Simulation summary

CaPPt₃ (I4mm, no. 107) | r²SCAN | density of states at the Fermi energy 0.67 per eV per atom
Cu₃Mg (Pm3̄m, no. 221) | r²SCAN | density of states at the Fermi energy 0.30 per eV per atom
Ga₃La₁₀Te₃ (P6̄2m, no. 189) | r²SCAN | density of states at the Fermi energy 0.83 per eV per atom
TaRuGa (P-62m) | r²SCAN | density of states at the Fermi energy 0.26 per eV per atom
CoNi8Cu2 (C2/m) | r²SCAN | density of states at the Fermi energy 0.88 per eV per atom
GdAu2Zn3 (P6/mmm) | r²SCAN | density of states at the Fermi energy 0.42 per eV per atom
IrMg₂Si₂ (P4/mbm, no. 127) | r²SCAN | density of states at the Fermi energy 0.13 per eV per atom
Ir₂Rh₆Zn (C2/m, no. 12) | r²SCAN | density of states at the Fermi energy 1.19 per eV per atom
BaRh₄Sn₆ (I4̄2m, no. 121) | r²SCAN | density of states at the Fermi energy 0.29 per eV per atom
Sc7Mg5 (Cm) | r²SCAN | density of states at the Fermi energy 0.75 per eV per atom
B₂Rh₇Sn₃ (Cmmm, no. 65) | r²SCAN | density of states at the Fermi energy 0.33 per eV per atom
CoZr₂ (Immm, no. 71) | r²SCAN | density of states at the Fermi energy 0.98 per eV per atom
C₃Nb₂Si₃V₄ (C2/c, no. 15) | r²SCAN | density of states at the Fermi energy 0.57 per eV per atom
Au₂Os₂Th₅ (Cmce, no. 64) | r²SCAN | density of states at the Fermi energy 0.81 per eV per atom
Co₉Cr₂Ti (R3m, no. 160) | r²SCAN | density of states at the Fermi energy 0.78 per eV per atom
Cu₂La₃Sn₇ (Cmmm, no. 65) | r²SCAN | density of states at the Fermi energy 0.42 per eV per atom
IrSi₂Y (Cmcm, no. 63) | r²SCAN | density of states at the Fermi energy 0.40 per eV per atom
Ti4CuO2 (Cmcm) | r²SCAN | density of states at the Fermi energy 0.55 per eV per atom
CuMnCr4S8 (F-43m) | r²SCAN | density of states at the Fermi energy 0.34 per eV per atom
BaSn3Sb2 (C2/m) | r2SCAN+rVV10 | density of states at the Fermi energy 0.38 per eV per atom
Cu₃NiZn₂ (C2/m, no. 12) | r²SCAN | density of states at the Fermi energy 0.28 per eV per atom
Ir₃NiRh₃ (P6₃/m, no. 176) | r²SCAN | density of states at the Fermi energy 1.28 per eV per atom
S₈Ti₃U (C2/m, no. 12) | r2SCAN+rVV10 | density of states at the Fermi energy 0.39 per eV per atom
Y4In3Al (P4/mmm) | r²SCAN | density of states at the Fermi energy 0.42 per eV per atom